First-principles data

Within r²SCAN, MgCdSi2P4 (I-4) (temperature: 600, carriers: electrons, doping: 19) is found to have a longitudinal elastic constant supplied to AMSET of 135 GPa. Within HSE06, bismuth tungstate (No. 41) is found to have a theoretical energy gap of 3.32 eV.